First-principles data

| Formula | Symmetry | Case | Functional | Remark | Result |
|---|---|---|---|---|---|
| ordered SnSe1.5Te0.5 | Pm, monoclinic | nanosheet, 2-layer slab | optB88-vdW | - | density of states within about 0.2 eV of the Fermi level 0.116 states/eV per atom |
| MgNiO3 | Pnma | (100) surface, 10.2 Å film | AM05 | - | density of states within about 0.2 eV of the Fermi level 0.489 states/eV per atom |
| MgYSc(100) surface | P4/nmm, tetragonal | 8.4 Å slab | optB88-vdW | - | density of states within about 0.2 eV of the Fermi level 1.391 states/eV per atom |
| Pd | Fm-3m | - | HSE06 hybrid DFT | - | density of states within about 0.2 eV of the Fermi level 1.497 states/eV per atom; mean Fermi velocity 3.741 10⁵ m/s |
| TiVO4 | I41md | (100) surface, 9.7 Å film | r2SCAN meta-GGA | - | density of states within about 0.2 eV of the Fermi level 0.168 states/eV per atom; spin polarisation near the Fermi level 99.67 %; largest spin moment on one atom 1.458 μB |
| Mo2Ru3Ni(11-20) surface | P-6m2, hexagonal | 4.1 Å slab | r2SCAN meta-GGA | - | density of states within about 0.2 eV of the Fermi level 0.935 states/eV per atom; spin polarisation near the Fermi level -14.44 %; largest spin moment on one atom 0.799 μB |
| Ti4W | P21/m | (010) surface, 9.1 Å film | rev-vdW-DF2 | - | density of states within about 0.2 eV of the Fermi level 1.609 states/eV per atom |
| Au4Ag5 | I4/mmm | (110) surface, 6.1 Å film | r2SCAN meta-GGA | doubtful: the k-mesh, or the interpolation on it, may be too coarse | density of states within about 0.2 eV of the Fermi level 0.316 states/eV per atom |
| LaZn2In(001) surface | Pmma, orthorhombic | 7.7 Å slab | r2SCAN+SOC | doubtful | density of states within about 0.2 eV of the Fermi level 0.682 states/eV per atom |
| Zr5In(100) surface | Cmmm, orthorhombic | 6.6 Å slab | HSE12s | - | density of states within about 0.2 eV of the Fermi level 1.042 states/eV per atom |
| Ni4Au2Si7 | - | thin film exposing the (001) face, thickness: approx. 8 Å | DFT (PBEsol) | - | density of states within about 0.2 eV of the Fermi level 0.467 states/eV per atom |
| Cu5Ge(100) surface | C2/m, monoclinic | 11.4 Å slab | r2SCAN+SOC | - | density of states within about 0.2 eV of the Fermi level 0.298 states/eV per atom |
| In2Ga2N3As | Cm, monoclinic | - | r2SCAN meta-GGA | - | density of states within about 0.2 eV of the Fermi level 0.106 states/eV per atom; shear modulus (Hill average) 49.34 GPa; Young's modulus (Hill average) 129.0 GPa; Poisson's ratio (Hill average) 0.307; Vickers hardness (empirical estimate) 7.451 GPa; longitudinal speed of sound in a polycrystal 5.303 km/s |
| ScZr4Cu | P4/mmm | (110) surface, 6.7 Å film | vdW-DF-cx | - | density of states within about 0.2 eV of the Fermi level 1.592 states/eV per atom |
| AuAg8 | I4/mmm, tetragonal | - | vdW-DF | - | density of states within about 0.2 eV of the Fermi level 0.249 states/eV per atom |
| HfTi3Bi2P2(11-20) surface | P3m1, trigonal | 9.2 Å slab | r2SCAN meta-GGA | - | density of states within about 0.2 eV of the Fermi level 0.493 states/eV per atom |
| Co4Pt5Zn | P4/mmm, tetragonal | - | r2SCAN meta-GGA | - | density of states within about 0.2 eV of the Fermi level 0.659 states/eV per atom; spin polarisation near the Fermi level -57.85 %; largest spin moment on one atom 2.196 μB |
| NiAu2Zn(110) surface | P4mm, tetragonal | 8.1 Å slab | DFT-LDA | - | density of states within about 0.2 eV of the Fermi level 0.485 states/eV per atom |
| TaWMo2P4(11-20) surface | P3m1, trigonal | 4.8 Å slab | DFT (PBEsol) | - | density of states within about 0.2 eV of the Fermi level 0.423 states/eV per atom |
| HfIrAl2 | Cmcm, orthorhombic | - | rev-vdW-DF2 | - | density of states within about 0.2 eV of the Fermi level 0.445 states/eV per atom |
| Sc2Ir6B | Fm-3m, cubic | - | DFT-LDA | - | density of states within about 0.2 eV of the Fermi level 0.454 states/eV per atom |
| AgIn | - | thin film exposing the (100) face, roughly 13 angstroms thick, using the ordered phase's crystallographic axes | HSE06 hybrid DFT | - | density of states within about 0.2 eV of the Fermi level 0.285 states/eV per atom |
| MoCu5 | P4/mmm, tetragonal | - | DFT (PBEsol) | - | density of states within about 0.2 eV of the Fermi level 0.453 states/eV per atom |
| RuCoCu2(110) surface | P4/mmm, tetragonal | 8.8 Å slab | DFT-LDA | - | density of states within about 0.2 eV of the Fermi level 1.380 states/eV per atom; spin polarisation near the Fermi level -20.76 %; largest spin moment on one atom 1.775 μB |
| CaGe2As2 | R-3m, rhombohedral | nanosheet, 3-layer slab | DFT-LDA | - | density of states within about 0.2 eV of the Fermi level 0.057 states/eV per atom |
| Sr2MgZn | R3m | (11-20) surface, 7.1 Å film | DFT (PBEsol) | - | density of states within about 0.2 eV of the Fermi level 0.988 states/eV per atom |
| Nb2VWC3 | R3m, rhombohedral | - | r2SCAN+SOC | - | density of states within about 0.2 eV of the Fermi level 0.313 states/eV per atom |
| NiNb2S4Se2 | C2/m, monoclinic | nanosheet, 2-layer slab | DFT (PBEsol) | - | density of states within about 0.2 eV of the Fermi level 0.191 states/eV per atom |
| Ba3Au4 | Immm, orthorhombic | - | HISS | - | density of states within about 0.2 eV of the Fermi level 0.511 states/eV per atom |
| CrRu3(001) surface | Pmmn, orthorhombic | 4.6 Å slab | optB88-vdW | - | density of states within about 0.2 eV of the Fermi level 1.344 states/eV per atom |
| ditungsten boride(101) surface | I4/mcm, tetragonal | 3.6 Å slab | AM05 | - | density of states within about 0.2 eV of the Fermi level 0.709 states/eV per atom |
| AuPd2InSn2(11-20) surface | P-3m1, trigonal | 9.1 Å slab | optPBE-vdW | - | density of states within about 0.2 eV of the Fermi level 0.435 states/eV per atom |